DFT results

[hybrid DFT (HSE06)] diamond cubic Si, Al–Zn defect pair (Al_Si–Zn_Si), charge 0, spin 1/2, about Cs symmetry, nucleus: Si with 3 Si at 2.34 to 2.37 Å and 1 Al at 2.41 Å, 4.52 Å from the atom with the most spin, mean of 2 alike (remark: the cell is far too small for this state; the isotropic part lacks core polarization): isotropic ²⁹Si hyperfine coupling a = -4.02 MHz, axial ²⁹Si hyperfine coupling b (A∥ = a + 2b) = -3.49 MHz